Calculated properties

zircon-type LuVO4 (space group I41/amd), Y substituting for Lu, 1 in 6
functional: r²SCAN
unit-cell parameter a: 7.035 Å
c lattice constant: 6.226 Å
avg. dopant–NN distance (8 neighbors): 2.353 Å
volumetric strain based on volume per atom: 0.726 %

Pd3NiGa4 (space group R3, #146)
functional: r²SCAN
unit-cell parameter a: 6.876 Å
c lattice constant: 8.304 Å